DFT results

With derived from the RPA on formation and cohesion (on r2SCAN's orbitals), we obtain for AlRh4FeSc2B2 (P4/mbm) a mass-specific heat of formation −ΔHf/m from the RPA of 1.390 kJ/g.
Calculations on Nb2ScZnN5 (P2/m) with r²SCAN yield a formation enthalpy of -1.1 eV/atom.
With r²SCAN, we obtain for Zn2Mg2SiN4 (Pbca) a volume per atom of 11 A^3/atom.
With diffusion Monte Carlo on cohesion (with LDA's fixed nodes), we obtain for BNO4 (P21) a DMC atomization energy per atom of 4.67 eV/atom.
Calculations on Pd8CoSe8 (P-4) with a learned potential, on a structure that the potential relaxed and DFT didn't yield a V_MLIP (MLIP-relaxed geometry, not DFT-relaxed) of 18.96 A^3/atom, a MLIP formation energy (MLIP-relaxed structure, no DFT relaxation) of -0.306 eV/atom and an energy relative to competing phases from a machine-learning potential, on a geometry optimized with the potential but not with DFT of 79 meV atom⁻¹.
With r2SCAN+rVV10, we obtain for Ga3Cd2P3Se2 (Pca21) a net spin moment of 0.0 μB/atom.
Calculations on GaSiO5B (P1) with r²SCAN yield a volume per atom of 11 A^3/atom.
With r2SCAN+U, we obtain for OsFeMn2O6 (R3) a formation enthalpy of -1.7 eV/atom.